Formula  Symmetry  Functional  Remark  Result
rhombohedral BaNiC2O6  R-3m  HSE  not the ground state; doubtful: it includes the strain energy of another functional's geometry  formation energy -1.92 eV per atom
tetragonal RuCoAl2  P4/mmm  GGA-PBEsol  -  density 7.206 g/cm³; mean distance to the nearest neighbour 2.521 Å; lattice constant a 4.091 Å; lattice constant c 2.945 Å; mean distance from the Ru site to its 8 nearest neighbours 2.521 Å